NaFeAs (P4/nmm) was studied in r²SCAN shifted to the HSE06 gap, where its long-wavelength refractive index equals 3.22, its high-frequency dielectric constant ε∞ equals 10.5, its real part of the complex refractive index at 589 nm equals 4.25, its birefringence Δn at long wavelengths equals 0.743, its birefringence value (Δn) at λ = 589 nm equals 1.778 and its absorption threshold for vertical transitions at α = 1 μm⁻¹ equals 1.44 eV.
Within r²SCAN+U shifted to the HSE06 gap, WVSr2O6 (C2/m, #12) is found to have a long-wavelength refractive index of 2.73, a high-frequency dielectric constant ε∞ of 7.58, a real part of the complex refractive index at 589 nm of 2.73, a birefringence Δn at long wavelengths of 0.813, a birefringence value (Δn) at λ = 589 nm of 1.522 and an absorption threshold for vertical transitions at α = 1 μm⁻¹ of 1.12 eV.
Within r²SCAN shifted to the HSE06 gap, FePr2BaS5 (I4/mcm, #140) is found to have a long-wavelength refractive index of 2.91, a high-frequency dielectric constant ε∞ of 8.75, a real part of the complex refractive index at 589 nm of 2.66, a birefringence Δn at long wavelengths of 1.129, a birefringence value (Δn) at λ = 589 nm of 1.350 and an absorption threshold for vertical transitions at α = 1 μm⁻¹ of 1.76 eV.
Fe2K3H9 (P6_3/mmc, #194) was studied in r²SCAN shifted to the HSE06 gap, where its long-wavelength refractive index equals 1.78, its high-frequency dielectric constant ε∞ equals 3.19, its real part of the complex refractive index at 589 nm equals 1.86, its birefringence Δn at long wavelengths equals 0.400, its birefringence value (Δn) at λ = 589 nm equals 0.564 and its Abbe number equals 9.1.
NiCu2Br8 (P-1, #2) was studied in r²SCAN+U+rVV10 shifted to the HSE06 gap, where its long-wavelength refractive index equals 2.50, its high-frequency dielectric constant ε∞ equals 6.53, its real part of the complex refractive index at 589 nm equals 2.39, its birefringence Δn at long wavelengths equals 1.265, its birefringence value (Δn) at λ = 589 nm equals 1.385 and its absorption threshold for vertical transitions at α = 1 μm⁻¹ equals 1.76 eV.
Within r²SCAN shifted to the HSE06 gap, GaFeDy3S7 (P6_3, #173) is found to have a long-wavelength refractive index of 2.43, a high-frequency dielectric constant ε∞ of 5.89, a real part of the complex refractive index at 589 nm of 2.53, a birefringence Δn at long wavelengths of 0.053, a birefringence value (Δn) at λ = 589 nm of 0.074 and an absorption threshold for vertical transitions at α = 1 μm⁻¹ of 2.86 eV.
RhGaCoO4 (P4_122, #91) was studied in r²SCAN+U shifted to the HSE06 gap, where its long-wavelength refractive index equals 2.26, its high-frequency dielectric constant ε∞ equals 5.11, its real part of the complex refractive index at 589 nm equals 2.36, its birefringence Δn at long wavelengths equals 0.006, its birefringence value (Δn) at λ = 589 nm equals 0.013 and its absorption threshold for vertical transitions at α = 1 μm⁻¹ equals 3.19 eV.
Within r²SCAN+rVV10 shifted to the HSE06 gap, FeMo2O8(O2) (P-1) is found to have a long-wavelength refractive index of 2.18, a high-frequency dielectric constant ε∞ of 4.75, a real part of the complex refractive index at 589 nm of 2.33, a birefringence Δn at long wavelengths of 0.254, a birefringence value (Δn) at λ = 589 nm of 0.385 and an absorption threshold for vertical transitions at α = 1 μm⁻¹ of 2.63 eV.
Na2CeYF8 (I-4m2) was studied in r²SCAN+U shifted to the HSE06 gap, where its long-wavelength refractive index equals 1.45, its high-frequency dielectric constant ε∞ equals 2.10, its real part of the complex refractive index at 589 nm equals 1.45, its birefringence Δn at long wavelengths equals 0.010, its birefringence value (Δn) at λ = 589 nm equals 0.011 and its Abbe number equals 110.
Within r²SCAN shifted to the HSE06 gap, Ca6ON2F3 (C2/m) is found to have a long-wavelength refractive index of 2.14, a high-frequency dielectric constant ε∞ of 4.60, a real part of the complex refractive index at 589 nm of 1.97, a birefringence Δn at long wavelengths of 0.197, a birefringence value (Δn) at λ = 589 nm of 0.632 and an absorption threshold for vertical transitions at α = 1 μm⁻¹ of 1.56 eV.
Within r²SCAN shifted to the HSE06 gap, TaBa5N4F2 (Amm2, #38) is found to have a long-wavelength refractive index of 2.50, a high-frequency dielectric constant ε∞ of 6.26, a real part of the complex refractive index at 589 nm of 2.17, a birefringence Δn at long wavelengths of 0.151, a birefringence value (Δn) at λ = 589 nm of 0.396 and an absorption threshold for vertical transitions at α = 1 μm⁻¹ of 1.17 eV.
RhK2O3 (P6_3/mcm, #193) was studied in r²SCAN shifted to the HSE06 gap, where its long-wavelength refractive index equals 2.71, its high-frequency dielectric constant ε∞ equals 8.13, its real part of the complex refractive index at 589 nm equals 1.59, its birefringence Δn at long wavelengths equals 1.906, its birefringence value (Δn) at λ = 589 nm equals 1.496 and its absorption threshold for vertical transitions at α = 1 μm⁻¹ equals 1.66 eV.
Rb8I4Br3 (C2/m, #12) was studied in r²SCAN+rVV10 shifted to the HSE06 gap, where its long-wavelength refractive index equals 1.88, its high-frequency dielectric constant ε∞ equals 3.53, its real part of the complex refractive index at 589 nm equals 1.45, its birefringence Δn at long wavelengths equals 0.047, its birefringence value (Δn) at λ = 589 nm equals 0.201 and its absorption threshold for vertical transitions at α = 1 μm⁻¹ equals 0.82 eV.
Within r²SCAN shifted to the HSE06 gap, CsTeF6 (R-3m, #166) is found to have a long-wavelength refractive index of 1.55, a high-frequency dielectric constant ε∞ of 2.41, a real part of the complex refractive index at 589 nm of 1.45, a birefringence Δn at long wavelengths of 0.007, a birefringence value (Δn) at λ = 589 nm of 0.057 and an absorption threshold for vertical transitions at α = 1 μm⁻¹ of 1.81 eV.
Within r²SCAN shifted to the HSE06 gap, AgCa2O3 (C2/m, #12) is found to have a long-wavelength refractive index of 3.33 and a real part of the complex refractive index at 589 nm of 1.75.
Sr3FeC3N3 (P-3, #147) was studied in r²SCAN shifted to the HSE06 gap, where its long-wavelength refractive index equals 2.53, its high-frequency dielectric constant ε∞ equals 6.46, its real part of the complex refractive index at 589 nm equals 2.68, its birefringence Δn at long wavelengths equals 0.431, its birefringence value (Δn) at λ = 589 nm equals 1.051 and its absorption threshold for vertical transitions at α = 1 μm⁻¹ equals 1.34 eV.
Within r²SCAN+rVV10 shifted to the HSE06 gap, BaSeS (Cccm, #66) is found to have a long-wavelength refractive index of 2.80 and a real part of the complex refractive index at 589 nm of 4.14.
Within r²SCAN+rVV10 shifted to the HSE06 gap, Fe4TeSe3 (Amm2, #38) is found to have a long-wavelength refractive index of 2.95, a high-frequency dielectric constant ε∞ of 8.77, a real part of the complex refractive index at 589 nm of 3.50, a birefringence Δn at long wavelengths of 0.692, a birefringence value (Δn) at λ = 589 nm of 1.077 and an absorption threshold for vertical transitions at α = 1 μm⁻¹ of 1.92 eV.
Within r²SCAN+rVV10 shifted to the HSE06 gap, Cs8Br3Cl4 (C2/m, #12) is found to have a long-wavelength refractive index of 1.85, a high-frequency dielectric constant ε∞ of 3.43, a real part of the complex refractive index at 589 nm of 1.36, a birefringence Δn at long wavelengths of 0.046, a birefringence value (Δn) at λ = 589 nm of 0.035 and an absorption threshold for vertical transitions at α = 1 μm⁻¹ of 0.80 eV.
Within r²SCAN shifted to the HSE06 gap, Ra2BiF8 (Imm2) is found to have a long-wavelength refractive index of 1.78, a high-frequency dielectric constant ε∞ of 3.17, a real part of the complex refractive index at 589 nm of 1.84, a birefringence Δn at long wavelengths of 0.111, a birefringence value (Δn) at λ = 589 nm of 0.275 and an absorption threshold for vertical transitions at α = 1 μm⁻¹ of 1.58 eV.
Within r²SCAN+rVV10 shifted to the HSE06 gap, PuTl3Rb3Br8 (R-3m, #166) is found to have a long-wavelength refractive index of 1.90, a high-frequency dielectric constant ε∞ of 3.62, a real part of the complex refractive index at 589 nm of 1.86, a birefringence Δn at long wavelengths of 0.104, a birefringence value (Δn) at λ = 589 nm of 0.120 and an absorption threshold for vertical transitions at α = 1 μm⁻¹ of 1.20 eV.
PbCoP2O8 (C2/m, #12) was studied in r²SCAN+U shifted to the HSE06 gap, where its long-wavelength refractive index equals 1.95, its high-frequency dielectric constant ε∞ equals 3.82, its real part of the complex refractive index at 589 nm equals 2.12, its birefringence Δn at long wavelengths equals 0.145, its birefringence value (Δn) at λ = 589 nm equals 0.277 and its absorption threshold for vertical transitions at α = 1 μm⁻¹ equals 2.33 eV.
Within r²SCAN+U+rVV10 shifted to the HSE06 gap, V2NaK3Cl9 (C2/m, #12) is found to have a long-wavelength refractive index of 2.46, a high-frequency dielectric constant ε∞ of 6.90, a real part of the complex refractive index at 589 nm of 1.73, a birefringence Δn at long wavelengths of 1.964, a birefringence value (Δn) at λ = 589 nm of 0.275 and an absorption threshold for vertical transitions at α = 1 μm⁻¹ of 0.54 eV.
Within r²SCAN+U shifted to the HSE06 gap, Ca2CoRuO6 (P-1) is found to have a long-wavelength refractive index of 2.60, a high-frequency dielectric constant ε∞ of 6.74, a real part of the complex refractive index at 589 nm of 3.01, a birefringence Δn at long wavelengths of 0.215, a birefringence value (Δn) at λ = 589 nm of 0.537 and an absorption threshold for vertical transitions at α = 1 μm⁻¹ of 2.34 eV.